Computed values

r²SCAN+rVV10 gives a rearranged form of bare C54-TiSi2(001), after adsorbing 7.7 Cl per nm² (1.57 nm² cell) (remark: a rebuilt layer, which a real surface needn't reach; from a provisional projection) an initial average ICOHP of the back bonds to silicon and titanium left intact by the modification, for surface titanium that binds 1 of the introduced chlorine atoms of -1.85 eV and an avg. ICOHP of intact Ti–Si/Ti–Ti back bonds, after modification, surface Ti with 1 added Cl of -1.51 eV.

HSE06 on r²SCAN geometries predicts that the extrinsic (extra-plane) stacking fault on (111) in cadmium(II) telluride (F4̄3m, no. 216) (remark: not checked against measurements) has a fault energy per unit area of 9.2 mJ/m².

optB88-vdW//rev-vdW-DF2 gives the reaction Ni(tmeda)Cl* + Al(C2H5)3Cl* → Ni(tmeda)(C2H5)Cl* + Al(C2H5)2Cl* on Al/Ni-terminated NiAl(110) (tmeda: tetramethylethylenediamine) (remark: this method puts whole depositions too far uphill) a surface reaction energy ΔE, each adsorbate in its own cell of 0.38 eV.

one-shot HSE06 on r²SCAN+rVV10 orbitals and geometries gives a substrate-free Hf₀.₅Zr₀.₅O₂ film with a thickness of 3 cation layers, cut parallel to the (111) plane of the polar Pca21 crystal (polar axis c, Hf and Zr in alternate planes, 1×2 cell, with 1 × (O²⁻ added on the positive face and O²⁻ taken off on the negative face) per 91 Å² cell) (remark: not checked against measurements) a surface energy (mean of both faces) of 1.21 J m⁻², an energy measured from that of the bulk P21/c monoclinic structure of 639.2 meV per cation, an energy of the parent bulk crystal relative to the bulk monoclinic (P21/c) phase of 66.1 meV per cation, an energy change relative to the bare film per pair of surface charges added (negative = favorable) of -0.265 eV and a Δ(E_vac − E_VBM) relative to the bare film (bulk VBM, mean of the two faces) of -0.13 eV.

hybrid DFT (HSE06) gives an O-site vacancy paired with Sn at the Si position (V(O)–Sn(Si)) in quartz (silicon dioxide) (P3₂21, no. 154) (charge +1, spin 1/2, about C1 symmetry, nucleus: O with 1 Si at 1.60 Å and 1 Sn at 1.95 Å, 1.95 Å from the atom with the most spin) (remark: this charge is never the stable one) an isotropic hyperfine parameter a for ¹⁷O of -24.3 MHz, an electron–nuclear dipolar coupling constant T for ¹⁷O (A∥ = A_iso + 2T) of -21.7 MHz, an oxygen-17 quadrupole coupling constant (QCC) of -5.38 MHz, an asymmetry of the EFG tensor of 0.75, a Voronoi atomic spin population ρ of 0.120 electrons and a s-orbital spin population in the atom's PAW sphere of 0.004 electrons.

optB88-vdW//rev-vdW-DF2 predicts that the deposition of NiSi(s) from Ni(PF₃)₄(g) and 1/2 Si₂H₆(g), releasing 4 PF₃(g) and 3/2 H₂(g) (remark: this method missed its lab check, putting depositions too far uphill) has an electronic energy of reaction of 0.79 eV, a ΔrG at 200 °C, pi = 1 bar for every gas of -2.21 eV, a ΔrG at 300 °C, pi = 1 bar for every gas of -2.76 eV and a ΔrG at 400 °C, pi = 1 bar for every gas of -3.31 eV.

PBEsol (partly with r²SCAN force constants) + T-matrix and Boltzmann transport predicts that Cu at the Ga position (Cu(Ga)) in gallium(III) nitride (charge -1, 1 unpaired electron, no free-carrier scattering, 1e20 defects/cm³, averaged over directions) (remark: the same calculation in r2SCAN missed its lab check on dopants that give free carriers; the defect's scattering is probably a little low; leaves out scattering by the defect's spin or reorientation; sensitive to a small gap between the defect's levels) has a lattice thermal conductivity at room temperature with a boundary scattering length of 20 nm of 15.6 W m⁻¹ K⁻¹, a lattice thermal conductivity at room temperature with a boundary scattering length of 100 nm of 31.7 W m⁻¹ K⁻¹ and a lattice thermal conductivity at room temperature with a boundary scattering length of 1000 nm of 47.0 W m⁻¹ K⁻¹.

r²SCAN+rVV10 gives the reaction Ni* + 2 Cl* + HNMe2(g) → Ni vacancy + NiCl(NMe2)(g) + HCl(g) at a top Ni atom (originally bonded to 5 Cl) on NiCl₂ (101̄4) (1.44 nm² cell) (remark: this method missed its lab check on which materials etch) an energy of the overall reaction per atom removed of 4.09 eV.

r²SCAN+rVV10//rev-vdW-DF2 gives SiH₂OC(CH₃)(CHC(CH₃)(O))* → SiHOC(CH₃)(CHC(CH₃)(O))* + H* on Co/Si-terminated CoSi₂(110) (remark: not checked against measurements) a surface reaction energy ΔE, each adsorbate in its own cell of 0.12 eV.

rev-vdW-DF2 gives an ordered monolayer of the thiol C4H10S (R-SH → RS* + ½ H2, R = butyl) on bare Pt(111) (4.28 molecules per nm², 2 per cell) (remark: this kind of calculation missed its lab check) a height of the monolayer's topmost atom above that of the uncoated surface, excluding hydrogen atoms of 5.8 Å.

ωB97M-V/C-PCM//B3LYP-D4 gives the wet-etch step in which aqueous HF₂⁻ breaks the Sn-O bond of the SnO₂ cluster model Sn(OH)₃-OSn(OH)₃ (3 further explicit waters, etchant at 1 mol/L, a path on which the metal first binds the new group) (remark: this method missed its lab check; the change with temperature is unreliable; the metal has fewer neighbors than in many solids, so may react far more easily than its film; the metal may hold too few waters; ωB97M-V's barriers on metals are below measured ones; forms with a further bridge, which can be much lower, were left out) a log10 of the reaction rate per bond in 1/s from the Eyring equation at 80 °C with 1 M etchant of 4.9.

transition-state theory on RPBE//r²SCAN+rVV10 predicts that the etch step CH3F(g) → CH3 (on 1 N) + F (on 1 Al) (CH3F breaking its C-F bond) on clean (101̄0) facet of AlN (0.93 nm² cell) (remark: not checked against measurements) has a log base 10 of the number of barrier crossings per second per open site from the gas at 250 °C and 1 Torr of -1.8, a log base 10 of the number of barrier crossings per second per open site from the gas at 600 °C and 1 Torr of 0.2, a log10 of the forward rate constant (s⁻¹) at 25 °C, starting from the adsorbed reactant of 0.1, a log10 of the forward rate constant (s⁻¹) at 250 °C, starting from the adsorbed reactant of 5.5 and a log10 of the forward rate constant (s⁻¹) at 600 °C, starting from the adsorbed reactant of 8.4.

HISS predicts that Sn on In's site with added H near the interface of amorphous Al2O3 on amorphous In3GaZn2O8 (0.0 Å into the amorphous Al2O3 from interface 1) (remark: one site in one model; not checked against measurements) has an energy of reaction for passivation, atoms referenced to H₂ molecules, Fermi energy at midgap of a-In₃GaZn₂O₈ (negative = exothermic) of -1.74 eV.

r²SCAN molecular dynamics gives a primary knock-on silicon atom in elemental silicon (Fd3̄m, no. 227) (bonded to 4 Si, 144-atom cell at 0 K, kicked along [0.77 -1 0.16], 43° from pointing at a bonded neighbour, on a line that passes 0.7 Å from the Si atom 3.8 Å ahead) a peak kinetic energy of any non-PKA atom (6.91 eV recoil) of 2.5 eV, a peak kinetic energy of any non-PKA atom (8.29 eV recoil) of 2.1 eV, a peak kinetic energy of any non-PKA atom (9.95 eV recoil) of 2.7 eV, a peak kinetic energy of any non-PKA atom (11.9 eV recoil) of 3.7 eV, a peak kinetic energy of any non-PKA atom (13.1 eV recoil) of 2.3 eV and a peak kinetic energy of any non-PKA atom (14.3 eV recoil) of 1.8 eV.

r²SCAN molecular dynamics gives a primary knock-on carbon atom in carborundum (F4̄3m, no. 216) (bonded to 4 Si, 184-atom cell at 0 K, kicked about 3° off [-1-1-1], 3° from pointing at a bonded neighbour, on a line that passes 0.1 Å from the Si atom 1.9 Å ahead) a peak displacement of the struck atom (35.7 eV recoil) of 1.74 Å, a peak displacement of the struck atom (42.8 eV recoil) of 1.91 Å, a peak displacement of the struck atom (46.9 eV recoil) of 2.04 Å and a peak displacement of the struck atom (51.4 eV recoil) of 3.10 Å.

LAK gives PtIn2 (Fm-3m) (remark: not checked against measurements) a ballistic conductance per unit area across the (001) plane of 0.794 ×10¹⁵ S/m², a ballistic conductance per unit area across the (110) plane of 0.762 ×10¹⁵ S/m², a ballistic conductance per unit area across the (111) plane of 0.797 ×10¹⁵ S/m² and an average Sharvin conductance per unit area over all plane orientations of 0.784 ×10¹⁵ S/m².